Within r2SCAN+U, the (210) face of NiTiTeO₆ (P4₂nm, no. 102) (remark: may be polar) is found to have a surface energy of 1.36 J/m^2.
The (101) face of LaTeCl (Pnma, no. 62) was studied in r2SCAN+rVV10, where its surface energy equals 0.69 J/m^2.
Within r²SCAN, the (031) face of Fe₂NiB (Pnma, no. 62) is found to have a surface energy of 2.49 J/m^2.
Within r²SCAN, the (100) face of tantalum(V) oxide (Ta₂O₅) (Pmmn, no. 59) is found to have a surface energy of 0.91 J/m^2.